compound & space group & system & method & nearest-neighbor distance averaged over all atoms [Å] & shortest S nearest-neighbour distance [Å] & maximum distance from S to its first-shell neighbors [Å] \\
\hline
Zn2STe & R3m & +2.25% biaxial strain in the (0001) plane, other dimensions held & DFT-PBEsol & 2.428 & 2.324 & 2.471 \\